Computed values

amorphous GeSe, reaction Ge-Ge + H2 → Ge-H + H-Ge of one molecule with one Ge-Ge bond, at one 2.7 Å bond picked for a low transition state, with the attacked Ge bonded to 3 Se and 1 Ge, and the leaving Ge to 2 Se and 2 Ge at angles of 101°, 113° and 127° to the bond, before the molecule comes | r2SCAN+rVV10 (remark: a learned potential made the glass) | Bader charge on the attacked Ge atom: 0.68 e | QTAIM charge of the leaving Ge atom: 0.53 e